DFT results

a-SiO1.71N0.19/4H-SiC was studied in r2SCAN with hybrid band edges (remark: a learned potential made the glass; this method failed a lab check: barrier for electrons), where its ΔEc (barrier for electrons) equals 3.139 eV. P42/mnm MoO2(100) on C2/m Y2Si2O7(110) was studied in r2SCAN+rVV10 with HSE06 band edges (remark: this method failed a lab check: a barrier's change between two metals on one substrate), where its barrier height ΦBn equals 2.89 eV and its barrier height ΦBp equals 3.73 eV. Within r2SCAN+rVV10 with HSE06 band edges, a TaN(11-20) [P-6m2]/SrZnO2(001) [Pnma] stack (remark: this method failed a lab check: a barrier's change between two metals on one substrate) is found to have a barrier height ΦBn of 0.61 eV and a barrier height ΦBp of 3.25 eV. Within r2SCAN with HSE06 band edges, WSi2 on c-BN(001) (remark: this method failed its lab check) is found to have a barrier height ΦBn of 3.06 eV and a barrier height ΦBp of 2.72 eV. the TaNi3/O-terminated diamond(100) metal-semiconductor junction was studied in r2SCAN with HSE06 band edges (remark: this method failed its lab check), where its barrier height ΦBn equals 3.19 eV and its barrier height ΦBp equals 2.10 eV. the VIr3/Si(100) metal-semiconductor junction was studied in r2SCAN with HSE06 band edges (remark: this method failed its lab check), where its barrier height ΦBn equals 0.71 eV and its barrier height ΦBp equals 0.41 eV. Within r2SCAN+rVV10 with HSE06 band edges, a ZrTe(10-11) [P-6m2]/CdSe(110) [F-43m] stack (remark: this method failed a lab check: a barrier's change between two metals on one substrate) is found to have a barrier height ΦBn of -0.05 eV and a barrier height ΦBp of 1.44 eV. Pm-3m NdCd(110) on Fm-3m NaI(100) was studied in r2SCAN+rVV10 with HSE06 band edges (remark: this method failed a lab check: a barrier's change between two metals on one substrate; 4f levels left out), where its barrier height ΦBn equals 0.91 eV and its barrier height ΦBp equals 3.56 eV.